Calculated properties

Calculations on rhombohedral Sc2SbAsO6 (space group R3m, rhombohedral) with MACE-MPA-0 (machine-learned potential) yield a shear modulus (Hill average) of 34.03 GPa, a Young's modulus (Hill average) of 89.86 GPa, an elastic constant C11 of 183.6 GPa, an elastic constant C12 of 93.29 GPa, an elastic constant C13 of 42.99 GPa and an elastic constant C33 of 92.80 GPa.
With DFT-LDA, we obtain for monoclinic Cd3ZnSe3Te (space group Cm, monoclinic) (uniaxial [100] strain of -0.75%) a theoretical smallest direct gap of 0.201 eV.
With r²SCAN, we obtain for trigonal CaScLi2Ga2 (space group P-3m1, trigonal) a lattice constant a of 4.531 Å, a lattice constant c of 6.988 Å, a density of 3.185 g/cm³, a mean distance to the nearest neighbour of 2.789 Å, a shortest distance from Li to its first shell of neighbours of 2.618 Å and a longest distance from Li to its first shell of neighbours of 3.326 Å.
Calculations on rhombohedral CdGe2 (space group R-3m, rhombohedral) with GGA-PBEsol yield a volume of 21.9 Å³ per atom.
With SevenNet-0 (machine-learned potential), we obtain for monoclinic Rb2AuCuSe2 (space group C2/m, monoclinic) a lowest optical phonon at the zone centre (negative if imaginary) of 29.66 cm⁻¹.
With HSE, we obtain for monoclinic In2Ga2S5Se (space group C2, monoclinic) (uniaxial [100] strain of -1.5%) a volume of 20.6 Å³ per atom.
Calculations on monoclinic K2CaI2Br2 (space group Cm, monoclinic) with evGW@r2SCAN yield a theoretical band gap of 6.54 eV.
With MACE-MPA-0 (machine-learned potential), we obtain for tetragonal Mn2Ru4Al3In3 (space group I4/mmm, tetragonal) (at the lattice parameters of Mn2Fe4Al3In3) (remark: doubtful: it relaxed to a cell whose proportions differ from the given one's by over 8%; without LO-TO splitting) a top optical phonon of 295 cm⁻¹.